Task: estimate the r²SCAN result for a 2D form of Bi2SeTe2 (+2% uniaxial strain in its plane, at right angles to a shortest lattice vector, other dimensions held).
Answer: mean electron mass 0.12 m_e

Q: What does DFT-LDA give for LiICl2 (R-3m)?
A: The mean electron mass is 1.17 m_e.